DFT results

Within WC, delta-NTi (remark: doubtful: the k-mesh, or the interpolation on it, may be too coarse) is found to have a density of states within about 0.4 eV of the Fermi level of 0.410 states/eV per atom.
A neutral vacant iron site (VFe) in tetragonal BFe₂ (space group I4/mcm) (periodic cell with 24 atoms) was studied in r2SCAN, where its density of states within about 0.4 eV of the Fermi level equals 0.471 states/eV per atom, its spin polarisation near the Fermi level equals -32.01 %, its net spin moment of the cell equals 33.45 μB and its largest spin moment on one atom equals 2.555 μB.
Within PBE, trigonal MoSe₃TaTe (space group P3m1) (remark: doubtful) is found to have a density of states within about 0.4 eV of the Fermi level of 0.457 states/eV per atom.
O substituting for N in Zr3N2 (space group R-3c) (1 in 12) was studied in PBE, where its density of states within about 0.4 eV of the Fermi level equals 0.451 states/eV per atom.
A zinc substitutional on gold (ZnAu) (next to 4 Au, 4 Mo and 4 Pt) in tetragonal Au₃Mo₂Pt₃ (space group P4mm) (doped with 16.7% zinc) was studied in r2SCAN, where its density of states within about 0.4 eV of the Fermi level equals 1.373 states/eV per atom.
monoclinic CGe₂Si₃ (space group Pm) was studied in PW91, where its density of states within about 0.4 eV of the Fermi level equals 0.119 states/eV per atom.
Within revPBE, hexagonal Bi₃Pt₂ (space group P6₃/mmc) is found to have a density of states within about 0.4 eV of the Fermi level of 0.493 states/eV per atom.
Within r2SCAN, B20 NiSi (space group P213) (remark: doubtful: the average over energy may be far from the value at the Fermi level itself, and can even change the other way) is found to have a density of states within about 0.4 eV of the Fermi level of 0.347 states/eV per atom.
Within r2SCAN, orthorhombic ordered W₀.₅Mo₀.₅N (space group Pmc2₁) is found to have a density of states within about 0.4 eV of the Fermi level of 0.365 states/eV per atom.
Within r2SCAN, a lead substitutional on bismuth (PbBi) in cubic Bi₂Cs (space group Fd3̄m) (1/16 substitution) is found to have a density of states within about 0.4 eV of the Fermi level of 0.435 states/eV per atom.
N substituting for C in TiNbC2 (space group R-3m) (1 in 14) was studied in PBEsol, where its density of states within about 0.4 eV of the Fermi level equals 0.322 states/eV per atom.
Within AM05, the (010) surface of orthorhombic PtSi (space group Pnma) (9.1 Å film) (remark: doubtful: the result may have an error that comes from the set-up or the analysis) is found to have a density of states within about 0.4 eV of the Fermi level of 0.451 states/eV per atom.
Within r2SCAN, a niobium substitutional on titanium (NbTi) in triclinic Hf₃N₆Ti₂Zr (space group P1̄) (1/4 substitution) is found to have a density of states within about 0.4 eV of the Fermi level of 0.351 states/eV per atom.
A neutral vacant zinc site (VZn) (14-fold site) in monoclinic ScZn₁₂ (space group C2/m) (periodic cell with 26 atoms) was studied in r2SCAN, where its density of states within about 0.4 eV of the Fermi level equals 0.276 states/eV per atom.
Within r2SCAN, trigonal ordered Ta₀.₅Nb₀.₅S₂ (space group P3̄m1) is found to have a density of states within about 0.4 eV of the Fermi level of 0.456 states/eV per atom.
Within LDA, tetragonal Pb₄PtRh (space group I422) is found to have a density of states within about 0.4 eV of the Fermi level of 0.524 states/eV per atom.
Sn substituting for Ga (14-fold site) in Li2RhPtGa4 (space group R-3m) (under +2% of biaxial strain in the (0001) plane ({111} on the underlying cubic axes), 1 in 16) was studied in r2SCAN, where its density of states within about 0.4 eV of the Fermi level equals 0.303 states/eV per atom.
Within PBEsol, a neutral Si-on-Mo antisite in MoGeSi (space group I4mm) (27-atom cell) is found to have a density of states within about 0.4 eV of the Fermi level of 0.295 states/eV per atom.
An indium substitutional on tungsten (InW) in trigonal PtS₃TeW (space group P3m1) (1/4 substitution) was studied in rev-vdW-DF2, where its density of states within about 0.4 eV of the Fermi level equals 0.677 states/eV per atom.
tetragonal Cr₃N₄Ta₃W₂ (space group P4mm) was studied in revPBE, where its density of states within about 0.4 eV of the Fermi level equals 0.381 states/eV per atom.
A neutral vacant tin site (VSn) in tetragonal CoSn₂ (space group I4/mcm) (periodic cell with 24 atoms) was studied in PBEsol, where its density of states within about 0.4 eV of the Fermi level equals 0.671 states/eV per atom.
A neutral Hf vacancy in rock-salt HfN (space group Fm-3m) (32-atom cell) was studied in PW91, where its density of states within about 0.4 eV of the Fermi level equals 0.285 states/eV per atom.
Within PBE, a neutral Hf-on-Zr antisite in HfZrAl (space group Ima2) (24-atom cell) is found to have a density of states within about 0.4 eV of the Fermi level of 0.975 states/eV per atom.
A neutral vacant selenium site (VSe) in monoclinic ordered MoSe₀.₅Te₁.₅ (space group P2₁/m) (periodic cell with 24 atoms) was studied in vdW-DF2, where its density of states within about 0.4 eV of the Fermi level equals 0.438 states/eV per atom.